1. tetragonal Ga2AuPt2 (No. 127), (100) surface plane, 7.4 Å film: LDA work function Φ 5.1 eV
2. Nb2O2F3 (C2/c), N substituting for O, 1 in 8: r2SCAN+D3(BJ) electronic DOS in a window of about ±0.4 eV centered on the Fermi energy 0.325 states/eV per atom
3. Co2AgCu (R-3m), (11-20) surface, 7.7 Å film: HSE06 work function Φ 4.1 eV
4. ε-gallium monoselenide, Au replacing Se (site 2 of 2), 1 in 16: r2SCAN (remark: doubtful: the moment doesn't fit the electron count, so bands are partly filled on this k-mesh) total spin magnetic moment of the cell 0.778 Bohr magnetons, maximum local spin moment 0.090 Bohr magnetons
5. monoclinic CsSbF4 (cesium tetrafluoroantimonate) (No. 5), (100) surface plane, 7.5 Å film: PBEsol ionization potential 6.7 eV
6. tetragonal Ni3Co2 (No. 139), (001) surface plane, 17.5 Å film: r2SCAN electronic DOS in a window of about ±0.2 eV centered on the Fermi energy 0.861 states/eV per atom, electron spin polarization in an energy window around E_F -64.92 %, maximum local spin moment 2.004 Bohr magnetons
7. In4P2AsSb (P3m1), (11-20) surface, 4.3 Å film: PET-OMat-S+D3(BJ) (machine-learned potential) surface energy per unit area 0.5 J/m^2
8. orthorhombic BaAsF (No. 63), (001) surface plane, 6.5 Å film: r2SCAN+SOC (remark: doubtful: it includes the strain energy of another functional's geometry) surface energy per unit area 0.5 J/m^2
9. hexagonal PbS (lead monosulfide) (No. 194), (11-20) surface plane, 8.1 Å film: LDA CBM depth below vacuum 3.9 eV [experimental value: PbS (Fm-3m): electron affinity 4.6 eV (300 K)]
10. triclinic Hg4RbCs3 (No. 1): r2SCAN volume 47 A^3/atom
11. monoclinic MoWSSe3 (No. 6), two-dimensional structure, 1 layer: r2SCAN+D3(BJ) mean nearest-neighbor separation 2.468 Å, z_max − z_min of the atomic positions 3.375 Å, length of lattice vector a 3.269 Å, unit-cell edge length b 5.662 Å
12. tetragonal Ga4ZnMn5 (No. 123), (110) surface plane, 7.6 Å film: PET-OMat-S (machine-learned potential) surface energy per unit area 1.3 J/m^2